r2SCAN meta-GGA predicts that CoPt$_2$Ni intermetallic [P2/m, monoclinic] (+2.4% isotropic strain within the (001) plane) has a length of lattice vector a of 4.639 Å, a b-axis length of 2.774 Å, a c of 4.625 Å, a theoretical density of 15.17 g cm⁻³, a mean NN distance of 2.627 Å and a smallest first-neighbour distance of platinum of 2.627 Å.
r2SCAN meta-GGA predicts that CaHfIr intermetallic [P4/nmm, tetragonal] has a length of lattice vector a of 4.506 Å, a c of 7.214 Å, a theoretical density of 9.315 g cm⁻³ and a mean NN distance of 2.824 Å.